First-principles data

an M-phase (P21/c) HfO2 (-111) film with 6 layers of metal ions and vacuum on both sides (bare, doped with 1 Nb for Hf and 1 N for O per 44 Å² cell, dopants in the middle layers) was studied in r2SCAN+rVV10 (remark: not checked against measurements), where its solution energy (taking up monoclinic NbON and giving off monoclinic HfO2) equals 0.566 eV per Nb and its magnitude of the change on doping in the vacuum-level step equals 0.06 eV.